First-principles data

Formula, System, Method, Remark, Quadrupole coupling C_Q of ²H [MHz], Field-gradient asymmetry η
amorphous In2O3, "H atom (of a hydroxyl; nearest O at 0.982 and 1.92 Å; its O has In at 2.09 Å (which has 5 O), In at 2.40 Å (4 O), In at 2.49 Å (6 O)) at interstitial H (charge -1; as a hydroxyl; nearest metals In at 2.7 Å, In at 2.8 Å, In at 2.9 Å, In at 3.0 Å and In at 3.1 Å)", HSE06 on r2SCAN geometries, "such values missed their lab check, which had only other elements; a learned potential made the glass; it may ionize in a larger cell; metals trap two of the electrons, and in HSE06 such forms are almost never as stable as charge +1", 0.249, 0.02
amorphous InGaZnO4 of low density (5.53 g/cm³), "H atom (neighbours Ga at 1.67 Å (which has 3 O), Zn at 1.77 Å (3 O); nearest O at 2.67 and 2.74 Å) at an O vacancy holding two H (charge +2; as one H on metal and a hydroxyl; the missing O was bonded to 2 In, 1 Ga and 1 Zn; nearest metals Ga at 1.7 Å, Zn at 2.0 Å, In at 2.6 Å, In at 2.9 Å and Ga at 3.1 Å)", LAK on r2SCAN geometries, "such values missed their lab check, which had only other elements; a learned potential made the glass", 0.077, 0.08
amorphous In-Ga oxide (In:Ga = 3:1), "H atom (neighbours In at 1.80 Å (which has 5 O), In at 1.92 Å (5 O); nearest O at 2.48 and 2.51 Å) at interstitial H (charge -1; as H on metal; nearest metals In at 1.8 Å, In at 1.9 Å, Ga at 2.8 Å, Ga at 3.2 Å and In at 3.5 Å)", LAK on r2SCAN geometries, "such values missed their lab check, which had only other elements; a learned potential made the glass; usually not the lowest form at this charge", 0.067, 0.23
amorphous InGaZnO_x (In/Ga/Zn molar ratio 2/1/1), "H atom (of a hydroxyl; nearest O at 1.018 and 1.49 Å; its O has Ga at 1.84 Å (which has 4 O), In at 2.12 Å (5 O)) at interstitial H (charge -1; as a hydroxyl; nearest metals Ga at 2.4 Å, Zn at 2.5 Å, In at 2.6 Å, Zn at 2.7 Å and Ga at 3.1 Å)", r2SCAN, "such values missed their lab check, which had only other elements; a learned potential made the glass; metals trap two of the electrons, and in HSE06 such forms are almost never as stable as charge +1; includes a lasting rearrangement of the glass", 0.152, 0.13
amorphous InGaZnO_x (In/Ga/Zn molar ratio 2/3/1), "H atom (neighbours Ga at 1.62 Å (which has 2 O), In at 2.08 Å (5 O), Zn at 2.25 Å (3 O); nearest O at 2.65 and 2.69 Å) at an O vacancy holding two H (charge 0; as two H on metals; the missing O was bonded to 2 In, 1 Ga and 1 Zn; nearest metals In at 1.8 Å, Ga at 2.1 Å, Zn at 2.4 Å, In at 2.4 Å and In at 3.4 Å)", LAK on r2SCAN geometries, "such values missed their lab check, which had only other elements; a learned potential made the glass", 0.072, 0.29
amorphous InGaZnO_x (In/Ga/Zn molar ratio 2/1/3), "H atom (neighbours Zn at 1.77 Å (which has 4 O), In at 1.95 Å (5 O), In at 2.29 Å (5 O); nearest O at 2.77 and 2.81 Å) at an O vacancy holding one H (charge +1; as H on metal; the missing O was bonded to 2 In and 1 Zn; nearest metals Zn at 1.8 Å, In at 2.0 Å, In at 2.3 Å, In at 3.3 Å and Zn at 3.5 Å)", LAK on r2SCAN geometries, "such values missed their lab check, which had only other elements; a learned potential made the glass", -0.037, 0.74
amorphous InGaZnO_x (In/Ga/Zn molar ratio 1/3/2), "H atom (of a hydroxyl; nearest O at 0.971 and 2.12 Å; its O has Zn at 2.08 Å (which has 5 O), In at 2.27 Å (6 O), In at 2.32 Å (6 O)) at interstitial H (charge +1; as a hydroxyl; nearest metals Zn at 2.4 Å, In at 2.5 Å, In at 2.8 Å, Ga at 2.9 Å and Zn at 2.9 Å)", HSE06 on r2SCAN geometries, "such values missed their lab check, which had only other elements; a learned potential made the glass", 0.288, 0.04
amorphous InGaZnO_x (In/Ga/Zn molar ratio 2/1/2), "H atom (neighbours Ga at 1.57 Å (which has 3 O), Zn at 2.03 Å (4 O); nearest O at 2.37 and 2.71 Å) at an O vacancy holding one H (charge +1; as H on metal; the missing O was bonded to 2 Ga and 1 Zn; nearest metals Ga at 1.8 Å, Zn at 2.1 Å, Ga at 2.3 Å, Zn at 2.9 Å and In at 3.2 Å)", HSE06 on r2SCAN geometries, "such values missed their lab check, which had only other elements; a learned potential made the glass", 0.072, 0.18